Simulation summary

Mn3CoNi2 [Pmmm] by PBEsol+DMFT (remark: not the ground state) => maximum dynamically screened moment of a d shell in the paramagnetic state 2.290 Bohr magnetons, largest instantaneous d-shell magnetic moment 2.861 Bohr magnetons
Fe$_7$Ni [R-3m] by PBEsol+DMFT => maximum dynamically screened moment of a d shell in the paramagnetic state 2.107 Bohr magnetons, largest instantaneous d-shell magnetic moment 2.517 Bohr magnetons
CuV$_2$O$_6$ [P-1] by PBEsol+DMFT => maximum dynamically screened moment of a d shell in the paramagnetic state 0.803 Bohr magnetons, largest instantaneous d-shell magnetic moment 0.933 Bohr magnetons
PdP$_2$ [C2/c] by PBEsol+DMFT => maximum dynamically screened moment of a d shell in the paramagnetic state 0.000 Bohr magnetons, largest instantaneous d-shell magnetic moment 0.771 Bohr magnetons
Ti$_2$PtNiGe$_2$ [R3m] by PBEsol+DMFT => maximum dynamically screened moment of a d shell in the paramagnetic state 0.050 Bohr magnetons, largest instantaneous d-shell magnetic moment 1.603 Bohr magnetons
WMn2Pt [P4/mmm], +0.8% uniaxial strain along [110] by PBEsol+DMFT => maximum dynamically screened moment of a d shell in the paramagnetic state 1.056 Bohr magnetons, largest instantaneous d-shell magnetic moment 2.230 Bohr magnetons, m*/m$_{band}$ 2.321
Ta$_3$Nb [Fm-3m] by PBEsol+DMFT => maximum dynamically screened moment of a d shell in the paramagnetic state 0.136 Bohr magnetons, largest instantaneous d-shell magnetic moment 1.733 Bohr magnetons, m*/m$_{band}$ 1.030
LiSrCuCl$_5$F [P1] by PBEsol+DMFT => maximum dynamically screened moment of a d shell in the paramagnetic state 0.743 Bohr magnetons, largest instantaneous d-shell magnetic moment 0.992 Bohr magnetons
MnAu$_7$ [I4/mmm] by PBEsol+DMFT => maximum dynamically screened moment of a d shell in the paramagnetic state 3.902 Bohr magnetons, largest instantaneous d-shell magnetic moment 3.970 Bohr magnetons
2H-MoTe$_2$, uniaxial strain ε = +2% along [11-20] by PBEsol+DMFT => maximum dynamically screened moment of a d shell in the paramagnetic state 0.000 Bohr magnetons, largest instantaneous d-shell magnetic moment 1.791 Bohr magnetons
Cu2CoSnS4 [I-42m] by PBEsol+DMFT (remark: not the ground state) => maximum dynamically screened moment of a d shell in the paramagnetic state 2.790 Bohr magnetons, largest instantaneous d-shell magnetic moment 2.845 Bohr magnetons
MoSi$_5$Ge$_6$ [P3m1] by PBEsol+DMFT => maximum dynamically screened moment of a d shell in the paramagnetic state 1.016 Bohr magnetons, largest instantaneous d-shell magnetic moment 2.100 Bohr magnetons, m*/m$_{band}$ 1.753
HfNbBN [R3m] by PBEsol+DMFT => maximum dynamically screened moment of a d shell in the paramagnetic state 0.056 Bohr magnetons, largest instantaneous d-shell magnetic moment 1.655 Bohr magnetons, m*/m$_{band}$ 1.044
O1-NiO$_2$ [P-3m1], applied [1-100]–[0001] shear of +3.6% by PBEsol+DMFT => maximum dynamically screened moment of a d shell in the paramagnetic state 0.000 Bohr magnetons, largest instantaneous d-shell magnetic moment 1.191 Bohr magnetons
Ti$_2$SSe$_3$ [Pm], uniaxial strain ε = -1.5% along [100] by PBEsol+DMFT => maximum dynamically screened moment of a d shell in the paramagnetic state 0.080 Bohr magnetons, largest instantaneous d-shell magnetic moment 1.465 Bohr magnetons, m*/m$_{band}$ 1.097
Hg$_2$MnZnS$_2$Se$_2$ [P1], +3% (001) biaxial strain, out-of-plane dimension fixed by PBEsol+DMFT => maximum dynamically screened moment of a d shell in the paramagnetic state 4.821 Bohr magnetons, largest instantaneous d-shell magnetic moment 4.840 Bohr magnetons